[r2SCAN+rVV10//rev-vdW-DF2] CH3N(CH)CH adsorbed on Al/Ir-terminated IrAl(110) (remark: the same calculation in rev-vdW-DF2 missed its lab check): E_form (ref. CH4(g), NH3(g), H2(g)) = 3.05 eV
[RPBE//rev-vdW-DF2] Co(CH2CHCH2) adsorbed on Co/Si-terminated CoSi(100) precovered with 8.5 SiCl per nm², 1.17 nm² cell (remark: the same calculation in rev-vdW-DF2 missed its lab check on clean surfaces; the search may have missed a lower arrangement of the layer): energy of formation from Co(s), CH4(g) and H2(g) = 5.14 eV, E_ads − E_ads(clean surface), positive if weaker = 1.80 eV
[RPBE//rev-vdW-DF2] CCCHCH(O)O adsorbed on W(110) (remark: the same calculation in rev-vdW-DF2 missed its lab check): E_form (ref. CH4(g), H2O(g), H2(g)) = 4.21 eV
[optB88-vdW//rev-vdW-DF2] cyclo-CH2CH2CHCHCH_ads at the Mo(110) surface (remark: the same calculation in rev-vdW-DF2 missed its lab check): formation energy (reference species: CH4(g), H2(g)) = 3.51 eV
[HSE06 (relaxed in HSE06)] F on O's site in amorphous InGaZnO4 (cooled at 270 K/ps), at an O site originally bonded to Ga at 1.82 Å, In at 2.14 Å, In at 2.32 Å, Fermi level at the conduction band minimum, against ½F2 and ½O2 (remark: a learned potential made the glass; not checked against measurements; one site in one model): defect formation energy E^f[X^q] for q = +1 = -0.96 eV, defect formation energy E^f[X^q] for q = -1 = 0.45 eV
[rev-vdW-DF2] SiH2OC(CH3)(CHC(CH3)(O)) adsorbed on Ru/Si-terminated CsCl-type RuSi(110) (remark: this method missed its lab check): reaction energy of formation from gaseous CH4, H2O, SiH4 and H2 = 3.04 eV
[r2SCAN+rVV10//rev-vdW-DF2] AlH(N(CH3)2) adsorption on Al/Sc-terminated Al3Sc(111) (remark: the same calculation in rev-vdW-DF2 missed its lab check): E_f (vs. Al(s), CH4(g), NH3(g), H2(g)) = 0.84 eV
[DD-PBE0] substitutional N on the O site in amorphous In-Zn-O (In:Zn = 2:1), at an O site originally bonded to In at 2.09 Å, In at 2.22 Å, In at 2.25 Å, Zn at 2.47 Å, Fermi level at the conduction band minimum, against ½N2 and ½O2 (remark: a learned potential made the glass; not checked against measurements, and a related check on crystals missed; one site in one model): defect formation energy E^f[X^q] for q = +1 = 3.94 eV